## tetragonal Mg2Ru2Ge (P4/mbm, no. 127)
DFT-r2SCAN results
energy of formation: -0.24 eV/atom